DFT results

We ran GFN1-xTB (tight binding) on In5PAs4 (space group I-4m2) (+1.2% biaxial strain in the (001) plane) and found that its E_strain is 1.238 meV per atom and its half-trace of the in-plane stress tensor (compression negative) is 0.588 GPa. We ran PBEsol on MgAgAlTe3 (space group Cm) (remark: doubtful) and found that its low-frequency dielectric constant is 9.9. When ZnGeO3 (space group Amm2) (+2% uniaxial strain along [010]) is calculated with PBEsol, the average volume per atom is 14.3 A^3/atom. When the lead manganese oxide Pb2MnO3 (space group Immm) is calculated with HSE06 (remark: not the ground state), the DOS within ~0.2 eV of E_F is 0.124 states/eV per atom, the spin polarization P close to the Fermi level is 12.57 % and the largest on-site spin moment is 3.460 μB. We ran LDA on Hf2Nb2C3N (space group Pmmm) and found that its DOS within ~0.2 eV of E_F is 0.245 states/eV per atom. When ZrSc2Ba3SO8 (space group C2/m) is calculated with PBEsol, the DOS within ~0.4 eV of E_F is 0.539 states/eV per atom, the G_H is 58.76 GPa, the Young's modulus E in the Hill approximation is 152.0 GPa, the maximum zone-centre vibrational frequency of the computational cell is 729.3 cm⁻¹, the Poisson's ratio (Voigt–Reuss–Hill average) is 0.294 and the aggregate compressional wave velocity V_P is 6.082 km s⁻¹. When the lanthanum platinum arsenide LaPtAs (space group I41md) is calculated with r2SCAN (remark: without LO-TO splitting), the highest optical phonon frequency at Γ is 228 cm⁻¹. We ran HSE06 on K2Cs2OBr2 (space group I4/mmm) and found that its computed band-gap energy is 2.47 eV. Experiment gives unstrained AlMn (τ, P4/mmm) an ordered moment of 1.94 μB (for Mn). We ran SCAN on tau-AlMn (-1.6% (110) biaxial strain) and found that its DOS within ~0.2 eV of E_F is 0.497 states/eV per atom, its average v_F is 5.253 10⁵ m/s, its spin polarization P close to the Fermi level is -46.82 %, its largest on-site spin moment is 2.702 μB, its E_strain is 3.271 meV per atom and its half-trace of the in-plane stress tensor (compression negative) is -3.443 GPa. We ran r2SCAN on intermetallic Fe3Co2Pd (space group P2/m) (remark: doubtful: it relaxed to a cell whose proportions differ from the given one's by over 8%) and found that its DOS within ~0.4 eV of E_F is 0.734 states/eV per atom, its spin polarization P close to the Fermi level is -64.47 %, its maximum zone-centre vibrational frequency of the computational cell is 296.1 cm⁻¹ and its largest on-site spin moment is 3.210 μB. We ran r2SCAN on HgHfBr6 (space group R-3) (on the lattice of HgHfCl6) and found that its lowest ω_opt(Γ) (< 0 if imaginary) is 26.99 cm⁻¹, its average electronic part of the relative permittivity is 5.733 and its static refractive index n(0) averaged over directions is 2.394. We ran HSE06 on NdNi4Cd (space group F-43m) and found that its computed band-gap energy is 0.00 eV.